Computed values

hybrid DFT (HSE06) run on Mg2STe (space group #156), pressurized to 1 GPa finished: theoretical smallest direct gap = 2.415 eV
Hartree-Fock run on Al3P2As (space group #119), (001)-plane biaxial strain: +1% finished: E(ε) − E(0) = 1.576 meV/atom, average in-plane stress (σ_xx + σ_yy)/2 (tensile > 0) = 1.559 GPa